At the r²SCAN + spin-orbit coupling level, holes in hexagonal Ge2Sb2Te5 in P-3m1 (remark: The undoped crystal's own electrons and holes change the coefficient by 10 μV/K or more up to 10¹⁹ per cm³ at 300 K, up to 10²⁰ at 600 K and up to 10²⁰ at 900 K, and the second set's often at heavier doping and lower temperature too. Those values, of which some even have their sign reversed, hang on the gap, and on giving electrons and holes the same relaxation time. r2SCAN usually makes a gap too narrow) shows a Seebeck coefficient at 900 K (doping 1e+18 per cm³) of -9 μV/K, a Seebeck coefficient at 900 K (doping 1e+19 per cm³) of -4 μV/K and a Seebeck coefficient at 900 K (doping 1e+21 per cm³) of 47 μV/K.
According to HSE06 + spin-orbit coupling, holes in Rb₂SnAs₂ in Ibam has a Seebeck coefficient at 900 K (doping 1e+18 per cm³) of 727 μV/K, a Seebeck coefficient at 900 K (doping 1e+19 per cm³) of 529 μV/K, a Seebeck coefficient at 900 K (doping 1e+20 per cm³) of 334 μV/K and a Seebeck coefficient at 900 K (doping 1e+21 per cm³) of 156 μV/K.
According to HSE06 + spin-orbit coupling, electrons in Sb₂Te₅ in C2/m has a Seebeck coefficient at 900 K (doping 1e+21 per cm³) of -92 μV/K.
According to HSE06 + spin-orbit coupling, electrons in α-ZnP2 in P43212 has a Seebeck coefficient at 900 K (doping 1e+18 per cm³) of -663 μV/K, a Seebeck coefficient at 900 K (doping 1e+19 per cm³) of -465 μV/K, a Seebeck coefficient at 900 K (doping 1e+20 per cm³) of -271 μV/K and a Seebeck coefficient at 900 K (doping 1e+21 per cm³) of -115 μV/K.
At the r²SCAN + spin-orbit coupling level, electrons in Sr₅Nb₄O₁₅ in P3̄c1 shows a Seebeck coefficient at 900 K (doping 1e+18 per cm³) of -798 μV/K, a Seebeck coefficient at 900 K (doping 1e+19 per cm³) of -599 μV/K, a Seebeck coefficient at 900 K (doping 1e+20 per cm³) of -402 μV/K and a Seebeck coefficient at 900 K (doping 1e+21 per cm³) of -209 μV/K.
According to HSE06 + spin-orbit coupling, holes in 2-MnP₄ has a Seebeck coefficient at 900 K (doping 1e+18 per cm³) of 786 μV/K, a Seebeck coefficient at 900 K (doping 1e+19 per cm³) of 590 μV/K, a Seebeck coefficient at 900 K (doping 1e+20 per cm³) of 392 μV/K and a Seebeck coefficient at 900 K (doping 1e+21 per cm³) of 201 μV/K.
According to HSE06 + spin-orbit coupling, electrons in Ge₂TeSe in R3̄m has a Seebeck coefficient at 900 K (doping 1e+18 per cm³) of -4 μV/K, a Seebeck coefficient at 900 K (doping 1e+19 per cm³) of -429 μV/K, a Seebeck coefficient at 900 K (doping 1e+20 per cm³) of -355 μV/K and a Seebeck coefficient at 900 K (doping 1e+21 per cm³) of -195 μV/K.
According to r²SCAN + spin-orbit coupling, holes in Bi₂Ga₄O₉ in Pbam has a Seebeck coefficient at 900 K (doping 1e+18 per cm³) of 854 μV/K, a Seebeck coefficient at 900 K (doping 1e+19 per cm³) of 655 μV/K and a Seebeck coefficient at 900 K (doping 1e+21 per cm³) of 257 μV/K.